Simulation summary

r2SCAN gives the tetragonal CaCu2Sn2 (201) surface (space group P4/nmm, tetragonal) a surface energy per unit area of 0.86 J/m^2. r²SCAN+U gives the (001) surface of Li4Mn3OF11 (space group P1) (remark: may be polar) a surface energy per unit area of 0.44 J/m^2. r2SCAN gives the rhombohedral Sc2MnFe3 (10-11) surface (space group R-3m, rhombohedral) a surface energy per unit area of 2.04 J/m^2. r2SCAN predicts that the orthorhombic MgCd2S3 (100) surface (space group Cmc2_1, orthorhombic) has a surface energy per unit area of 0.45 J/m^2. r2SCAN gives the triclinic Ag2CdGeTe3Se (010) surface (space group P1, triclinic) a surface energy per unit area of 0.26 J/m^2. r2SCAN gives the orthorhombic Ca3Ir (010) surface (space group Pnma, orthorhombic) a surface energy per unit area of 0.55 J/m^2. r2SCAN predicts that the monoclinic Ag8In3 (111) surface (space group C2/m, monoclinic) has a surface energy per unit area of 0.84 J/m^2. r2SCAN gives the (210) surface of PrY17Ir6O36 (space group P1) (remark: may be polar) a surface energy per unit area of 1.52 J/m^2. r²SCAN+rVV10 predicts that the tetragonal Sn3Te (110) surface (space group P4/mmm, tetragonal) has a surface energy per unit area of 0.44 J/m^2. r²SCAN+rVV10 predicts that the hexagonal Th2ReAl3 (21-30) surface (space group P6_3/mmc, hexagonal) has a surface energy per unit area of 1.79 J/m^2. r2SCAN predicts that the tetragonal CuZn2GaS4 (110) surface (space group I-4, tetragonal) (remark: may be polar) has a surface energy per unit area of 0.66 J/m^2. r²SCAN+rVV10 predicts that the monoclinic Cs2PbTe3 (31-1) surface (space group C2/m, monoclinic) has a surface energy per unit area of 0.24 J/m^2. r²SCAN+rVV10 gives the monoclinic Ag8In7ZrTe8Se8 (10-1) surface (space group C2, monoclinic) a surface energy per unit area of 0.41 J/m^2. r2SCAN predicts that the (10-1) surface of TiGe11N16 (space group Pm) (remark: may be polar) has a surface energy per unit area of 1.90 J/m^2. r²SCAN+rVV10 predicts that the monoclinic CaHo2Te2Se2 (10-1) surface (space group P2/m, monoclinic) has a surface energy per unit area of 0.58 J/m^2. r2SCAN gives the tetragonal ordered CdTe0.25Se0.75 (103) surface (space group I-42m, tetragonal) a surface energy per unit area of 0.47 J/m^2. r2SCAN predicts that the tetragonal Pd7Au5 (001) surface (space group P-4m2, tetragonal) has a surface energy per unit area of 1.46 J/m^2. r2SCAN gives the cubic Co24Pt5 (100) surface (space group I-43m, cubic) a surface energy per unit area of 2.31 J/m^2. r²SCAN+rVV10 gives the (111) surface of stannite Cu2ZnGeSe4 (space group I-42m) (remark: may be polar) a surface energy per unit area of 0.63 J/m^2. r2SCAN gives the tetragonal CdIn2GeAs4 (110) surface (space group I-42m, tetragonal) a surface energy per unit area of 0.58 J/m^2. r2SCAN gives the (11-20) face of rhombohedral bismuth scandium oxide (BiScO3) (space group R3c, rhombohedral) (remark: perhaps lowered by a distortion) a surface energy per unit area of 1.09 J/m^2. r2SCAN predicts that the tetragonal ThNi2Sn2 (001) surface (space group P4/nmm, tetragonal) (ISPIN = 1) has a surface energy per unit area of 1.42 J/m^2. r²SCAN+rVV10 predicts that the tetragonal In2BiAs (110) surface (space group I-42d, tetragonal) has a surface energy per unit area of 0.53 J/m^2. r²SCAN+rVV10 gives the alpha-quartz beryllium difluoride (10-11) surface (space group P3_121, trigonal) a surface energy per unit area of 0.91 J/m^2.